Pt5Ni3 [Cmmm] by MS-B86bl -> electronic DOS in a window of about ±0.2 eV centered on the Fermi energy 1.219 states/eV per atom, spin polarisation in the vicinity of the Fermi level -40.22 %, maximum local spin moment 0.975 μ_B
Ta5WMn4 [P4/mmm], at 6 GPa by GGA-PBEsol -> average volume per atom 14.2 Å³ per atom
Hf₄GaGeB₂ [P6̄m2, no. 187], constrained to the Hf₄GaGeC₂ lattice by r²SCAN -> bulk modulus 167 GPa
ZrSn₃S₇Te [P3m1, no. 156] by HSE (remark: doubtful: it includes the strain energy of another functional's geometry) -> formation energy from the elements -0.66 eV/atom
Ir₄Au₅ [I4/mmm, no. 139], constrained to the Ir₄Pd₅ lattice by GGA-PBEsol -> electronic DOS in a window of about ±0.2 eV centered on the Fermi energy 0.709 states/eV per atom
TiIrCoCu [F4̄3m, no. 216] by vdW-DF2 -> electronic DOS in a window of about ±0.2 eV centered on the Fermi energy 1.131 states/eV per atom, mean carrier speed at the Fermi energy 2.153 10⁵ m/s, maximum local spin moment 0.493 μ_B
Sn₄Si₇C [Pm, no. 6] by r²SCAN -> average volume per atom 22.4 Å³ per atom
YMn₃Ga₉ [C2/m, no. 12] by PET-OMat-S (machine-learned potential) -> average volume per atom 15.9 Å³ per atom
BaScRhO₆ [P3̄1c, no. 163], under biaxial strain of -1% in the (0001) plane by PBEsol+DMFT -> largest local d moment surviving at long times in the paramagnet 0.617 μ_B, largest equal-time local magnetic moment of any d shell 1.661 μ_B
Al₄W₅ [I4/mmm, no. 139] by EAM (force field) (remark: doubtful: it relaxed to a cell whose proportions differ from the given one's by over 8%; without LO-TO splitting) -> highest Γ-point phonon frequency 291 cm⁻¹
Zr₃GeN [Cmcm, no. 63] by vdW-DF2 -> electronic DOS in a window of about ±0.2 eV centered on the Fermi energy 0.501 states/eV per atom
anti-Ruddlesden–Popper Ca4As2O [I4/mmm] by LDA -> calculated lowest direct bandgap 1.326 eV
PdSnSe₄ [C2/m, no. 12], initially P1̄ by r²SCAN (remark: doubtful: the gap is so narrow that the bands may be crossed or inverted) -> calculated E_gap 0.14 eV
LaPdAl [P6̄m2, no. 187] by PET-OMAD-S (machine-learned potential) (remark: doubtful: it relaxed to a cell whose proportions differ from the given one's by over 8%) -> lowest optical phonon frequency at Γ (imaginary shown as negative) 86.74 cm⁻¹
FeCo2Cd [P4/mmm] by GGA-PBEsol -> net spin moment 1.42 μB per atom
LiNbIrAl [P4̄2m, no. 111], under biaxial strain of -1.6% in the (100) plane by HSEsol -> average volume per atom 14.1 Å³ per atom
SrReTeO₆ [P312, no. 149] by r²SCAN -> average volume per atom 14.8 Å³ per atom
ordered W₁.₅Mo₁.₅Pt [P4̄m2, no. 115], under biaxial strain of -1.2% in the (001) plane by PET-OMat-S (machine-learned potential) -> average volume per atom 15.6 Å³ per atom
Ba₃Zn₂Sn₄ [C2/m, no. 12] by optB88-vdW (remark: doubtful: it includes the strain energy of another functional's geometry) -> formation energy from the elements -0.63 eV/atom
NiAs-type MgSe by optB88-vdW -> average volume per atom 21.3 Å³ per atom
NaNbWO6 [P-421m] by GGA-PBEsol -> calculated lowest direct bandgap 2.425 eV
FePt6Ni [P4/mmm], +2% biaxial strain in the (001) plane, other dimensions held by SCAN+rVV10 (remark: doubtful) -> spin polarisation in the vicinity of the Fermi level -18.27 %
MgAu₅Hg₂ [I4/mmm, no. 139] by r²SCAN -> calculated E_gap 0.00 eV
alpha-HgS, under biaxial strain of +0.75% in the (112̄0) plane by SevenNet-0+D3(BJ) (machine-learned potential) -> elastic strain energy 0.426 meV/atom, mean in-plane stress σ_∥ (positive = tensile) 0.377 GPa